{"formula": "AuAgF6", "sg": "P312, No. 149", "case": "Ag-site Cu (CuAg), substituted fraction x = 1/6", "xc": "HSE06", "computed widest gap near the Fermi level [eV]": 1.468, "computed gap between filled and empty levels [eV]": 1.468}